A Zn atom (bonded to 4 O; 3.98 Å from the defect) at interstitial H (charge -1; as H on metal; nearest metals Zn at 1.6 Å, Zn at 1.7 Å, Ga at 2.8 Å, Ga at 3.3 Å and Zn at 3.4 Å) in amorphous gallium zinc oxide with an atomic Ga:Zn ratio of 1:1 was studied in LAK on r²SCAN geometries (remark: such values missed their lab check; a learned potential made the glass; usually not the lowest form at this charge; includes a lasting rearrangement of the glass), where its QCC C_Q for Zn-67 equals 15.0 MHz.